| Crystal | Symmetry | Case | Theory | Remark | Result |
|---|---|---|---|---|---|
| gas-phase ion-pair formation e⁻ + VO(OMe)3 → V(OMe)3⁺ + O⁻ + e⁻ | - | - | B2GP-PLYP-D3(BJ)//ωB97X-D3(BJ) | not checked against measurements | thermochemical threshold energy at 0 K 11.82 eV |
| the reaction Al(N(CH3)2)(hfac)* → Al(hfac)* + N(CH3)2* on Al-terminated θ-CuAl2(001) | - | hfac: hexafluoroacetylacetonate | harmonic transition-state theory on RPBE//rev-vdW-DF2 | the barrier may be far too high, as the path may not begin at the reactant's lowest pose | log10 of the forward rate constant in s⁻¹ (200 °C) -1.7; log10 of the forward rate constant in s⁻¹ (300 °C) 0.9; log10 of the forward rate constant in s⁻¹ (400 °C) 2.8; log10 of the backward rate constant in s⁻¹ (300 °C, per site at unit coverages) 10.2 |
| diamond cubic silicon | Fd-3m, #227 | hafnium on a lattice site (Hf(Si)), charge 0, atom: Si with 3 Si at 2.34 Å and 1 Hf at 2.59 Å, 2.6 Å from the defect | HSE06 ΔSCF on r2SCAN geometries | such values missed their lab check; one k-point can split like atoms by about 0.3 eV; the frozen core may make Si's shifts 10 to 20% too large | core-level Si 2p binding-energy shift (relative to the perfect crystal) -0.68 eV |
| HfZrO4 | Pc | Ga on Hf's site, polar orthorhombic phase, Hf and Zr in alternate (001) planes, charge -2, spin 1/2, about C1 symmetry, nucleus: O with 1 Hf at 2.01 Å, 1 Zr at 2.10 Å and 1 Ga at 2.12 Å, 2.12 Å from the atom with the most spin | PBEsol on HSE06 geometries | this charge is never the stable one | isotropic ¹⁷O hyperfine coupling a -46.9 MHz; axial ¹⁷O hyperfine coupling b (A∥ = a + 2b) -5.58 MHz; quadrupole coupling eQVzz/h of ¹⁷O 1.88 MHz; net spin on the atom (in its Voronoi cell) 0.047 electrons |
| rhombohedral germanium telluride | - | chromium dopant on a germanium site (Cr(Ge)) | DD-RSH-CAM | - | distance from the Cr atom to its nearest neighbour, Te (charge 0) 2.84 Å; displacement of the Cr atom from the lattice site (charge 0) 0.21 Å; distance from the Cr atom to its nearest neighbour, Te (charge -1) 2.91 Å; displacement of the Cr atom from the lattice site (charge -1) 0.15 Å |
| elementary step N2H4* → NH2NH* + H* on EtCp-covered Ru(0001) (1.3 EtCp nm⁻²) | - | cell cross-section 1.59 nm^2 | optB88-vdW//rev-vdW-DF2 | the same calculation in rev-vdW-DF2 missed its lab check on clean surfaces' barriers; any barrier to entering the layer is left out | energy of the transition state relative to the gas-phase reactant -0.52 eV |
| gaseous 1-methylcyclopentadiene (MeCpH) | - | C atom (bonded to H and 2 C; C-C 1.35 to 1.46 Å; the higher in binding energy of 2 such), isolated, in vacuum | r2SCAN ΔSCF on r2SCAN+rVV10 geometries | - | core-level C 1s binding energy (from the vacuum level, calibrated to one measured line) 290.12 eV; core-level C 1s binding-energy shift (relative to C bonded to 4 H in gaseous CH4) -0.72 eV; initial-state part of the C 1s shift (relative to C bonded to 4 H in gaseous CH4) 0.41 eV; final-state (screening) part of the C 1s shift (relative to C bonded to 4 H in gaseous CH4) -1.13 eV |
| rhombohedral indium gallium zinc oxide | R3m, #160 | manganese dopant on a gallium site (Mn(Ga)) | DFT-r2SCAN | - | unpaired electrons (charge +2) 2; unpaired electrons (charge +1) 3; unpaired electrons (charge 0) 4; local moment on the Mn atom (charge +2, in its PAW sphere) 2.12 μB; local moment on the Mn atom (charge +1, in its PAW sphere) 2.82 μB; local moment on the Mn atom (charge 0, in its PAW sphere) 3.66 μB |
| cubic OsAl | Pm-3m, #221 | V_Os–C complex, C with 2 Al and 3 Os neighbors | DFT-r2SCAN | - | shortest C-Al distance 1.92 Å; shortest C-Os distance 1.97 Å; distance of C from the nearest ideal Al site (an occupied one) 1.50 Å; distance of C from the nearest vacated Os site 2.2 Å |
| wet-etch step in which aqueous HF2⁻ breaks the Si-H bond of SiGe (modeled as the cluster Si(GeH3)F2-H) | - | microsolvated by 3 extra waters, 1 mol/L etchant, associative route | PBE0-D3(BJ)/SMD//B3LYP-D4 | this method missed its lab check; the change with temperature is unreliable | log10 of the Eyring rate per bond in s⁻¹ (80 °C, 1 mol/L of etchant) 6.8 |
| a-HfO2 with an OH site density of 6.7 sites/nm² | - | MoO2Cl2 adsorbed on a full inhibitor layer of acetic acid (bound by AcOH + OH* → C2H3O2* + H2O; 6.7 per nm²), simulation cell cross-section 1.19 nm² | HSE06-D3(BJ)//r2SCAN+rVV10 | not checked against measurements; one patch of a glass that a learned potential made | molecular adsorption energy (negative if bound) -1.15 eV |
| interstitial C at the Σ3 (112)[1-10] symmetric tilt grain boundary in CsCl-type RuAl | - | one solute atom per 0.87 nm² | DFT-r2SCAN | not checked against measurements; the host has moments that may be an artifact | Rice-Wang change in the work of separation per solute atom (negative if embrittling) (solute at its most stable site on either fracture surface) -0.25 eV; change in the work of separation per area (solute at its most stable site on either fracture surface) -0.05 J/m²; free-surface segregation energy from an interstitial site in bulk RuAl (negative if bound) (solute at its most stable site on either fracture surface) -1.64 eV |
| dissociative electron capture by gaseous SiCl2I to give SiClI⁻ and atomic chlorine | - | - | PBE0-D3(BJ)//ωB97X-D3(BJ) | not checked against measurements | thermochemical threshold energy at 0 K 1.44 eV |
| antiferrodistortive strontium titanate | - | titanium–oxygen divacancy (Va(Ti)–Va(O)), charge -1, spin 1/2, on the O site with 4 Sr and 2 Ti at a mean 2.49 Å, about C1 symmetry, nucleus: Ti with 6 O at 1.85 to 2.08 Å, 3.94 Å from the atom with the most spin | DFT-HSE06 | this charge is never the stable one; some of the distortion may be the host's own | principal ⁴⁷Ti hyperfine value (smallest in size) 0.46 MHz; principal ⁴⁷Ti hyperfine value (middle in size) 0.83 MHz; principal ⁴⁷Ti hyperfine value (largest in size) 0.88 MHz; core-polarization part of the isotropic ⁴⁷Ti hyperfine coupling -0.25 MHz |
| HNMe2 adsorbed on bare Cu2O(111) | - | coverage 0.81 × 10¹⁴ cm⁻², molecular state | r2SCAN+rVV10 | - | deformation energy of the surface 0.44 eV; deformation energy of the adsorbate 0.04 eV; interaction energy of the deformed adsorbate and surface -2.36 eV; nonlocal dispersion term of the adsorption energy -0.30 eV |
| otherwise clean Si(001)-2×1, with one P atom just under the site | - | reaction PH2* → PH* + H* (decomposition of an adsorbed fragment; the group's H moves to a surface Si atom that is two bonds from its site, and its P atom bonds to a surface Si atom that is two bonds from its site) at the two atoms of one dimer (Si-PH2 and Si-H), 2.36 nm² cell | r2SCAN+rVV10 | not checked against measurements; a bare dimer is flat rather than buckled in some state | reaction energy -0.18 eV; reaction energy (to the product, at the best site found) -0.90 eV |
| sinoite (disilicon dinitride oxide) | - | cobalt dopant on a silicon site (Co(Si)) | DD-RSH-CAM | less sure for a partly filled d or f shell; a charge may not be stable; the carriers may be the host's own; the host's gap may be too wide; this method missed its lab check | transition level above valence band (+3/+2) 0.16 eV; transition level below conduction band (+3/+2) 7.95 eV; transition level above valence band (+2/+1) 0.18 eV; transition level below conduction band (+2/+1) 7.93 eV; transition level above valence band (-2/-4) 8.07 eV; transition level below conduction band (-2/-4) 0.04 eV |
| AlH2Br/γ-TiAl(110) (Al-terminated) | - | - | detailed balance with unit sticking on r2SCAN+rVV10//rev-vdW-DF2 | the same calculation in rev-vdW-DF2 missed its lab check on binding energies; a bond is so stretched that an adsorbate may be little more than its pieces; the slab's lower magnetic state isn't used | log10 of the desorption rate constant in s⁻¹ (200 °C) -7.7; log10 of the desorption rate constant in s⁻¹ (300 °C) -3.4; log10 of the desorption rate constant in s⁻¹ (400 °C) -0.4 |
| vacant Si site near the interface between a pseudomorphic Si0.75Ge0.25 layer and its Si(001) substrate | - | depth 3.4 Å in Si0.75Ge0.25 from interface 1, 4 Si nearest neighbours | DFT-HSE06 | one site in one model; this method missed its lab check | isotropic Si-29 hyperfine coupling of the atom with the most spin (charge state -1) -471.0 MHz |
| substitutional fluorine impurity (F_O) in an amorphous oxide of In and Zn in the atomic ratio 1:3 | - | substituting for O that had Zn neighbors at 1.95, 1.99 and 2.04 Å and one In at 2.08 Å, Fermi energy at the conduction band edge, with respect to ½F2 and ½O2 | DFT-r2SCAN | a learned potential made the glass; not checked against measurements; one site in one model; may include the glass's own relaxation | formation energy (charge +1) -1.12 eV |
| gaseous WCl5(NHtBu) | - | - | PBE0-D3(BJ) | - | dipole moment 5.35 D; HOMO energy -8.05 eV; calculated HOMO-LUMO gap 3.47 eV; zero-point energy 380.9 kJ/mol; standard entropy at 298 K 548 J/(mol K); harmonic wavenumber of the strongest infrared band 359 cm-1 |
| (110) ZnF2 | - | reaction Zn* + 2 F* + SiCl4(g) → Zn vacancy + ZnFCl(g) + SiFCl3(g) at a top Zn atom (originally bonded to 5 F), 1.65 nm^2 surface supercell | r2SCAN+rVV10 | this method missed its lab check on which materials etch | overall reaction energy per atom removed 2.82 eV |
| isolated system of one neutral sulfur atom and one neutral hafnium atom | - | Hf → S (at rest), vs. E_lab, classical scattering on the repulsive part of V(r), lowest state found | scalar-relativistic r2SCAN | not checked against measurements | nuclear stopping cross section (at 657 eV) 682 eV Å²; nuclear stopping cross section (at 1970 eV) 1260 eV Å²; nuclear stopping cross section (at 6567 eV) 2210 eV Å²; nuclear stopping cross section (at 19702 eV) 3420 eV Å² |
| bare TiN(100) slab | - | reaction [C2H3O2]* + MoO2Cl2 → Cl* + [C2H3O2]MoO2Cl* at a full inhibitor layer of acetic acid (bound by AcOH → C2H3O2* + ½ H2; 5.6 per nm²), simulation cell cross-section 1.78 nm² | r2SCAN+rVV10 | not checked against measurements; from a constrained structure, not a true saddle; the adsorbed precursor is ionized, so this holds only at about one per cell | activation barrier (from the adsorbed state) 0.96 eV |
| atomic I adsorbate on the Si termination of PtSi(011) (b < a < c) | - | - | RPBE//rev-vdW-DF2 | the same calculation in rev-vdW-DF2 missed its lab check | adsorption energy (negative if bound) -2.31 eV; formation energy (against HI(g) and H2(g)) -1.28 eV |
| Cl substituting for one Ti atom 4.2 Å beneath the Si-terminated (021) surface of C49-TiSi2 | - | axes a < c < b, Cl relaxes off the site | r2SCAN+rVV10 on rescaled rev-vdW-DF2 geometries | the same calculation in rev-vdW-DF2 missed its lab check on pure metals; the real surface would probably be partly covered by its own adatoms; reference state: a host atom moved far off its site | segregation energy (from the like site 4.5 Å deep, negative if this site is favored) 0.95 eV |
| gas-phase dissociative electron attachment e⁻ + ZnH(iPr) → Zn(iPr)⁻ + H | - | - | r2SCAN-D4//ωB97X-D3(BJ) | not checked against measurements | thermochemical threshold energy at 0 K 2.44 eV |
| tantalum impurity occupying the titanium site at a head-to-tail 90° domain wall parallel to (101) in the tetragonal phase of PbTiO3 | - | net defect charge +1, site x = 0.5, y = 0.5, z = 0.5 in the nonpolar parent's cell, 89 Å² of domain boundary per defect | PBEsol on r2SCAN+rVV10 geometries | not checked against measurements; the periodic cell distorts the wall's potential step; uncorrected for its images' field, which can attract the wall | binding energy to the wall (positive if they attract) 0.078 eV; size of its energy difference between the two domains 0.003 eV |
| gas-phase dissociative electron attachment e⁻ + Ru(allyl)2 → Ru(allyl)⁻ + allyl | - | - | B2GP-PLYP-D3(BJ)//ωB97X-D3(BJ) | not checked against measurements; a ground state's spin is unsure; lacks the spin-orbit correction | thermochemical threshold energy at 0 K 3.00 eV |
| ZB gallium arsenide | - | hydrogen dopant on an arsenic site (H(As)), 1×10²⁰ cm⁻³ neutral defects, hydrogen relaxed off-site into a vacancy–interstitial-like configuration | HSE06 (partly with r2SCAN force constants) + T-matrix and Boltzmann transport | the same calculation in r2SCAN missed its lab check; from a small supercell, whose images affect the defect strongly; rough, as an atom is too loosely held to be harmonic | lattice thermal conductivity at 300 K (with only the defect's mass change) 37.5 W/(m K); lattice thermal conductivity at 300 K (with only the defect's force-constant change) 12.9 W/(m K) |
| CH3NH* dissociation to CH3* + NH* on CoSi2(111)-Si | - | - | harmonic transition-state theory on RPBE//rev-vdW-DF2 | - | log10 of the forward rate constant in s⁻¹ (200 °C) -10.6; log10 of the forward rate constant in s⁻¹ (300 °C) -6.3; log10 of the forward rate constant in s⁻¹ (400 °C) -3.3; log10 of the backward rate constant in s⁻¹ (300 °C, per site at unit coverages) -4.3 |
| clean α-Al2O3(0001) surface | - | reaction H2S → SH* + H* (dissociative adsorption), periodic surface cell, 1.37 nm² | RPBE//r2SCAN+rVV10 | r2SCAN+rVV10 missed its lab check on barriers | activation barrier (from the adsorbed state) 0.09 eV; transition-state energy (relative to the separated reactants) -0.41 eV; reverse barrier 0.58 eV |